1. SiMe3(NHSiMe3) adsorbed on amorphous HfO2 with 6.7 OH per nm², molecular adsorption, coverage 0.84 nm⁻²: r2SCAN+rVV10 (remark: one small patch, and a learned potential made the glass) O-H(surf)···N hydrogen bond length (shortest, H···N) 1.88 angstrom, largest Δr(Si–N) upon adsorption 0.022 angstrom, largest Δr(N–H) upon adsorption 0.010 angstrom
2. RuCp(CO) adsorbed on Ru(10-15): rev-vdW-DF2 Bader charge on the adsorbate (net) -0.46 e, ΔΦ_ads at an area of 1.35 nm² per adsorbate -0.27 eV, maximum harmonic vibrational wavenumber of the adsorbate 3115 1/cm
3. low-density a-InGaZnO4 model with ρ = 4.75 g·cm⁻³, O atom (neighbours Ga at 1.82 Å (which has 4 O), In at 2.10 Å (4 O), In at 2.23 Å (5 O); 3.16 Å from the defect) at an O vacancy (charge +2; the missing O was bonded to 1 In and 2 Zn; nearest metals In at 2.3 Å, Zn at 2.5 Å, Zn at 2.8 Å, Ga at 3.2 Å and Ga at 3.4 Å): LAK on r2SCAN geometries (remark: such values missed their lab check; a learned potential made the glass) ¹⁷O quadrupolar coupling constant C_Q 4.19 MHz, asymmetry parameter of the nuclear quadrupole interaction 0.30
4. reaction MoO2(acac)2(g) + 9 H2(g) → Mo(s) + 5 C2H4(g) + 6 H2O(g), acac: acetylacetonate: r2SCAN+rVV10//rev-vdW-DF2 (remark: this method missed its lab check, putting depositions too far uphill) reaction energy (electronic) 1.31 eV, Gibbs reaction energy at 200 °C, all gases at 1 bar each 0.57 eV, Gibbs reaction energy at 300 °C, all gases at 1 bar each 0.17 eV, Gibbs reaction energy at 400 °C, all gases at 1 bar each -0.18 eV
5. α-cristobalite SiO2(101) surface with a coverage of 4.9 F/nm², etch step (*O)3SiF + HF(g) + HF(g) → (*O)2SiF2 + *OH + HF(g) (HF breaking the Si-O back bond, with a second HF as the proton's relay), lateral cell size: 1.63 nm²: HSE06-D3(BJ)//r2SCAN+rVV10 calculated thin-slab bandgap (before the etch step, surface states included) 8.23 eV, slab valence band maximum (VBM) including surface states, relative to vacuum, before reaction -10.3 eV, slab LUMO energy vs. vacuum before the reaction step -2.07 eV, calculated energy gap Eg of the thin slab with its surface states at the transition state 8.07 eV, calculated thin-slab band gap including surface states after the reaction step and removal of any gaseous product 8.19 eV, highest occupied energy level of the slab relative to vacuum after the reaction step and removal of any gaseous product -10.1 eV
6. Si, As-vacancy complex (As_Si–V_Si), charge 0, spin 1/2, about Cs symmetry, nucleus: As with 3 Si at 2.40 to 2.41 Å, part of the defect, 3.75 Å from the atom with the most spin: HSE06 (remark: the isotropic part lacks core polarization; in a test radical the isotropic part was over 25% off the all-electron value) ⁷⁵As isotropic hyperfine coupling constant a_iso 51.9 MHz, axial hyperfine interaction parameter b for ⁷⁵As (where A∥ = a + 2b) 1.42 MHz
7. bare NiSi(010), in the setting Pnma, whose b is the shortest axis, C atom (bonded to 2 O and C, and to Si of the surface) of intact adsorbed acetic acid, coverage 0.89 per nm²: r2SCAN+rVV10 (remark: the thin slab distorts; the surface is metastable, as it has a lower form; at best metastable, as a reacted form is lower) shortest C–O bond length 1.40 angstrom, longest C–O bond 1.49 angstrom, d(C–C) 1.50 angstrom, C–Si(surf) bond length 1.99 angstrom, vertical offset Δz from the highest non-H atom of the pre-adsorption surface 1.7 angstrom
8. Sc-substituted GaN in the zinc blende structure, with a Sc cation site fraction of 29.2%, σ = 0, single SQS configuration, Ga34Sc14N48: HSE06 on r2SCAN+rVV10 geometries (remark: not checked against measurements) valence band edge relative to the wurtzite VBM, with levels aligned at the anions -0.12 eV, conduction band edge position relative to the wurtzite conduction band edge, aligned at the anions -0.22 eV
9. gaseous OsCl4, name: osmium tetrachloride: PBE0-D3(BJ)//ωB97X-D3(BJ) (remark: a ground state's spin is unsure) E(singlet) − E(quintet) 0.11 eV, ΔE_elec(triplet − quintet) 0.29 eV
10. gas-phase dissociation Ge(CH2SiMe3)Cl3⁻ → Ge(CH2SiMe3)Cl2 + Cl⁻: ωB97M-V//ωB97X-D3(BJ) (remark: not checked against measurements) dissociation energy at 0 K 1.71 eV
11. amorphous In2O3, In atom (neighbours O at 2.13, 2.19, 2.20 and 2.23 Å; H at 1.76 Å; nearest metal In at 3.26 Å; 1.76 Å from the defect) at an O vacancy holding one H (charge -1; as H on metal; the missing O was bonded to 3 In; nearest metals In at 2.1 Å, In at 2.4 Å, In at 2.5 Å, In at 3.2 Å and In at 3.6 Å): LAK ΔSCF on r2SCAN geometries (remark: not checked against measurements; a learned potential made the glass; it may ionize in a larger cell; metals trap two of the electrons, and in HSE06 such forms are almost never as stable as charge +1; includes a lasting rearrangement of the glass; without the cell's charged background, about 0.2 eV higher per unit of positive charge) XPS chemical shift ΔEb of the In 3d level relative to its mean in the defect-free film 0.20 eV
12. polar orthorhombic (Pca21) Hf0.5Zr0.5O2, biaxially strained (-2%) (111) film, one Hf16Zr16O64 special quasi-random supercell, monodomain state, direction 1 the long axis and direction 3 the polar axis, with P measured from fluorite: PBEsol (remark: not checked against measurements) C11 427 GPa, C22 403 GPa, C33 379 GPa, C23 138 GPa, C13 138 GPa, C12 181 GPa